{"formula": "gas-phase silylation Mo((CH3)3CN)2(N(CH3)2)2 + SiH4 → Mo((CH3)3CN)2(N(CH3)2)(SiH3) + HN(CH3)2", "xc": "PBE0-D3(BJ)//ωB97X-D3(BJ)", "remark": "not checked against measurements", "H(TS) − H(separated reactants) at 298 K on the singlet (S = 0) surface [kJ/mol]": 107.2}
{"formula": "F-doped amorphous In-Zn-O (one F_O, In:Zn = 1:1)", "case": "at an O site originally bonded to Zn at 1.95 Å, In at 2.07 Å, Zn at 2.08 Å, In at 2.14 Å, Fermi level at the conduction band minimum, against ½F2 and ½O2", "xc": "DD-PBE0", "remark": "a learned potential made the glass; not checked against measurements; one site in one model", "formation energy at charge +1 [eV]": -0.85}
{"formula": "an isolated pair of neutral Ne and Ti atoms", "case": "lowest electronic state found, spin-unrestricted", "xc": "scalar-relativistic r2SCAN", "mean-square total spin ⟨S²⟩ at a distance of 0.4 Å": 0.00, "mean-square total spin ⟨S²⟩ at a distance of 0.45 Å": 0.68, "mean-square total spin ⟨S²⟩ at a distance of 0.5 Å": 2.00, "mean-square total spin ⟨S²⟩ at a distance of 0.6 Å": 2.00, "mean-square total spin ⟨S²⟩ at a distance of 0.7 Å": 2.00, "mean-square total spin ⟨S²⟩ at a distance of 0.8 Å": 2.11}
{"formula": "gaseous RhBr2", "case": "name: rhodium dibromide", "xc": "PBE0-D3(BJ)//ωB97X-D3(BJ)", "remark": "not checked against measurements", "vertical ionization potential [eV]": 9.52, "EA (vertical) [eV]": 3.21, "adiabatic electron affinity EA_ad [eV]": 3.30, "anion vertical electron detachment energy (VEDE) [eV]": 3.40}
{"formula": "germanium-doped ZrO2, antipolar orthorhombic phase (Pbca), dopant concentration 6.25% of cation sites", "case": "clamped to the polar phase's (111) plane at -2% biaxial strain, in its own lowest orientation, one quasi-random Zr30Ge2O64 cell", "xc": "r2SCAN+rVV10", "remark": "not checked against measurements", "energy difference from the polar Pca2_1 film, E − E_film(Pca2_1) [meV per formula unit]": -7.3}
{"formula": "low-density a-InGaZnO4 model with ρ = 5.24 g·cm⁻³", "case": "O atom (neighbours Ga at 1.78 Å (which has 4 O), Zn at 1.97 Å (4 O), Zn at 1.97 Å (3 O); 2.96 Å from the defect) at an O vacancy holding two H (charge 0; as two H on metals; the missing O was bonded to 2 Ga and 1 Zn; nearest metals Zn at 1.7 Å, Ga at 2.0 Å, Ga at 2.7 Å, Zn at 2.8 Å and Zn at 3.5 Å)", "xc": "LAK ΔSCF on r2SCAN geometries", "remark": "not checked against measurements; a learned potential made the glass; includes a lasting rearrangement of the glass", "oxygen 1s core-level binding energy minus its mean value in the film without defects [eV]": 0.23}
{"formula": "*AlHCl2 → *AlHCl + *Cl over Rh(111)", "xc": "r2SCAN+rVV10//rev-vdW-DF2", "remark": "this method puts whole depositions too far uphill; a bond is so stretched that an adsorbate may be little more than its pieces; the slab's lower magnetic state isn't used", "reaction energy at infinite separation of the adsorbed species [eV]": -0.23}
{"formula": "amorphous AlF3", "case": "reaction Al* + 3 F* + 3 CH4(g) → Al vacancy + Al(CH3)3(g) + 3 HF(g) at a top Al atom (originally bonded to 5 F), 1.39 nm² cell", "xc": "ωB97M-V//r2SCAN+rVV10", "remark": "r2SCAN+rVV10 missed its lab check on which materials etch; one site of one small amorphous model", "net reaction energy per atom removed [eV]": 9.98}